Simulation summary

NiAs-type SnPt in No. 194 by DFT (LDA) -> density of states within about 0.2 eV of the Fermi energy 0.364 states/eV per atom, mean carrier speed at the Fermi energy 9.855 10⁵ m/s
ScCu2Al in Fm-3m by DFT (LDA) -> volume per atom 14 Å³/atom
ScMg3B8 in No. 191 by DFT-PBEsol -> volume per atom 10 Å³/atom
ordered Sc0.5In0.5N in No. 156 by DFT (LDA) -> electron band mass 0.20 m₀